First-principles data

| formula | symmetry | system | method | DOS near E_F (about ±0.4 eV) [states/eV per atom] |
|---|---|---|---|---|
| Ti3Al4C6 | #166 | neutral Al-on-Ti antisite defect (site 1 of 2), 52-atom cell | PBEsol | 0.191 |
| MnCr3Hf2 | #166 | - | HSE06 | 0.425 |